amorphous oxide with a metal composition of In:Ga:Zn = 1:4:1, O atom (bonded to 2 In, 1 Ga and 1 Zn; 3.23 Å from the defect) at interstitial H (charge -1; as a hydroxyl; nearest metals Ga at 2.2 Å, Ga at 2.7 Å, Ga at 2.7 Å, Ga at 2.8 Å and In at 3.0 Å); r2SCAN meta-GGA (remark: such values missed their lab check; a learned potential made the glass; metals trap two of the electrons, and in HSE06 such forms are almost never as stable as charge +1; includes a lasting rearrangement of the glass); C_Q(¹⁷O) -2.95 MHz; quadrupolar asymmetry parameter η_Q 0.43
c-BN, nickel on the boron site, charge -1, spin 1, about Cs symmetry, nucleus: Ni with 4 N at 1.81 to 1.82 Å, part of the defect and with the most spin; DD-PBE0 on HSE06 geometries (remark: transition-metal guests' couplings missed their lab check; much of the isotropic part may be the PAW potential's error; the orbital term is left out, and may be large); ⁶¹Ni isotropic hyperfine coupling constant a_iso 41.6 MHz
fluorinated monoclinic HfO2(-111) surface (18.3 F/nm²), F atom (in a molecule with no bond to the surface; bonded to Cl; F-Cl 1.63 Å) of intact adsorbed ClF3, coverage 0.76 per nm²; PBEsol ΔSCF on r2SCAN+rVV10 geometries (remark: not checked against measurements; the surface is metastable, as it has a lower form; partly dissociated, with a bond stretched by over 18%; a bond of the surface opens; less sure, as electrons probably drifted into a level that the hole pulls down); F 1s core-level shift relative to F bonded to Cl in gas-phase ClF3 (heavy-atom neighbor at 1.71 Å) 1.28 eV
gas-phase protolysis NbH3Cp2 + HI → NbH3CpI + CpH; ωB97M-V//ωB97X-D3(BJ); Eckart tunneling correction factor for the highest transition state at 100 °C 1; Eckart tunneling correction factor for the highest transition state at 200 °C 1; Eckart tunneling correction factor for the highest transition state at 300 °C 1; Eckart tunneling correction factor for the highest transition state at 400 °C 1
α-cristobalite SiO2(101) with 4.9 single silanols per nm², C atom (in C6H13O3V; bonded to 3 H and C; C-C 1.52 Å; one of 2 alike) of the adsorbed product of the step O-VO(OiPr)2* + H → O-VO(OiPr)(OCMe2)* + H2 (earlier: VO(OiPr)3 binds at O-H and loses OiPr as iPrOH), coverage 0.61 per nm²; r2SCAN ΔSCF on r2SCAN+rVV10 geometries (remark: not checked against measurements; the product may have lower forms); core-level C 1s binding-energy shift (relative to C bonded to 3 H and C in gaseous VO(OiPr)3) -0.53 eV; initial-state part of the C 1s shift (relative to C bonded to 3 H and C in gaseous VO(OiPr)3) 0.11 eV; final-state (screening) part of the C 1s shift (relative to C bonded to 3 H and C in gaseous VO(OiPr)3) -0.64 eV
SiO2 on Si(110), O atom (bonded to 1 Si at 1.61 Å and 1 As at 1.77 Å with an angle of 150°; bonded to the added As; 1.9 Å into the amorphous SiO2 from the interface) at a Si dangling bond (backed by two O and one Si) with As in place of the Si (charge 0; 1.5 Å into the amorphous SiO2 from the interface) in a stack; HSE06 hybrid DFT (remark: one small model of the interface); ground-state O partial charge from intrinsic atomic orbitals -0.87 e
tetragonal TiSrO3, aluminum–fluorine complex (Al_Ti–F_O), charge +1, spin 1/2, on the O site with 4 Sr and 2 Ti at a mean 2.49 Å, about C1 symmetry, nucleus: O with 1 Al at 1.87 Å, 1 Ti at 2.18 Å and 3 Sr at 2.72 to 2.82 Å, with the most spin, mean of 2 alike; HSE06 hybrid DFT (remark: some of the distortion may be the host's own); ¹⁷O principal hyperfine coupling constant (smallest in magnitude) 29.2 MHz; ¹⁷O HFC principal value A_ii (second largest in magnitude) 29.8 MHz; ¹⁷O A-tensor eigenvalue of largest magnitude -189 MHz; core contribution to the ¹⁷O Fermi contact term 62.6 MHz
TiC in Fm-3m, no. 225, vacancy-mediated antimony diffusion, on Ti's site, paired with a vacancy of Ti; optB86b-vdW on r2SCAN geometries (remark: not checked against measurements; a lower path may be missing; activation energies built on it missed their lab check); activation energy for migration in three dimensions 5.16 eV; peak energy of the highest impurity–vacancy exchange step, measured from the most strongly bound impurity–vacancy pair 5.09 eV
NiSi(010) (Pnma, b < a and b < c) with 3.5 S atoms per nm² adsorbed on the clean surface, reaction H2S(g) → S(surface) + H2(g), 1.13 nm² cell; r2SCAN+rVV10 (remark: not checked against measurements; a rebuilt layer, which a real surface needn't reach; the starting surface has a lower form); ΔE_r averaged over coverage from 0 to this value -2.03 eV
the aqueous cleavage of the W-O bond of WO2(OH)-OWO2OH (a cluster model of WO3) by water, 1 further explicit water, in pure water, hydrolysis; PBE0-D3(BJ)/SMD//B3LYP-D4 (remark: this method missed its lab check; the change with temperature is unreliable; the metal has fewer neighbors than in many solids, so may react far more easily than its film; the metal may hold too few waters; ωB97M-V's barriers on metals are below measured ones; forms with a further bridge, which can be much lower, were left out); log10 of the Eyring rate constant per bond (s⁻¹) in pure water at 80 °C 7.9; log10 of the Eyring rate constant per bond (s⁻¹) in pure water at 160 °C 7.7
amorphous In-Zn oxide (In:Zn = 1:5), O atom (neighbours Zn at 1.91 Å (which has 4 O), Zn at 1.96 Å (3 O), Zn at 2.03 Å (4 O), In at 2.16 Å (5 O); 2.51 Å from the defect) at an O vacancy (charge 0; the missing O was bonded to 1 In and 3 Zn; nearest metals Zn at 1.7 Å, Zn at 1.7 Å, Zn at 1.7 Å, In at 2.5 Å and In at 3.4 Å), 1 eV broadening, energy scale calibrated to ZnO's measured peak; LAK with a full core hole on r2SCAN geometries (remark: such values missed their lab check; a learned potential made the glass); onset energy of the oxygen K-edge NEXAFS spectrum at the 0.25 Mb level 531.83 eV; normalized first moment of the O K-edge XAS spectrum over 528–548 eV 538.52 eV; photon energy of the 1st of 2 absorption maxima at the oxygen K edge 535.3 eV; O K-edge absorption peak energy (2nd of 2 peaks) 537.8 eV
wurtzite GaN in P63mc, no. 186, cadmium–germanium complex (Cd_Ga–Ge_Ga), charge 0, atom: Cd with 4 N at 2.17 to 2.22 Å, part of the defect; r2SCAN ΔSCF (remark: such values missed their lab check, which had only other elements); Cd 3d core-level binding energy shift relative to substitutional Cd on the Ga site in charge state -1 0.47 eV; initial-state component of the Cd 3d XPS chemical shift, referenced to cadmium substituting for gallium in the -1 charge state 0.47 eV; final-state screening term in ΔE_B(Cd 3d) relative to Cd_Ga(q = -1) 0.00 eV
the product complex of the gas-phase protolysis Ir(cod)Cp + HI → Ir(cod)I + CpH, singlet; cod: 1,5-cyclooctadiene; ωB97M-V//ωB97X-D3(BJ) (remark: not checked against measurements); relative enthalpy at 298 K (vs. separated reactants) -48.3 kJ/mol
Ni2Si in Pnma, interstitial Na; r2SCAN meta-GGA (remark: not checked against measurements; the whole cell distorts, so it may depend on the cell's size; it pushes an atom of Ni off its site); dissolution energy of Na, referenced to bulk Na 5.33 eV
β-Si3N4(0001) surface with 6.0 NH2/nm² and 6.0 NH/nm², reaction N-SiH(NMe2)2* + NH2 → N-SiH(NMe2)(NMeCH2)* + NH3 (hydrogen abstraction by a radical; following N-H* + SiH(NMe2)3 → N-SiH(NMe2)2* + HNMe2; the grafted Si is bonded to one NH of the surface), 1.50 nm² cell; r2SCAN+rVV10 (remark: so low a frequency is only rough); lower bound on the imaginary barrier frequency ω‡ 115 cm^-1
clean TiN(100), Cl atom (in Cl2P; bonded to P, and to Ti of the surface; one of 2 alike) of reacted PCl3 (split into Cl2P (on Ti) and Cl (on Ti)), coverage 0.86 per nm²; r2SCAN+rVV10 (remark: other products may be lower); bonded Cl–P distance 2.19 angstrom; Cl–Ti bond length to the surface 2.66 angstrom; height z (z = 0 at the top heavy atom of the adsorbate-free surface) 2.5 angstrom